Simulation summary

Cs2Al2S3O (R-3m); DFT-PBE (remark: doubtful: the cell and its end members may not have kept one structure); alloy formation enthalpy from the Fd-3m parent compounds CsAlO2 and CsAlS2: -54.62 meV per atom
CsAlSO (Imma); DFT-PBE (remark: doubtful: the cell and its end members may not have kept one structure); alloy formation enthalpy from the Fd-3m parent compounds CsAlO2 and CsAlS2: -69.43 meV per atom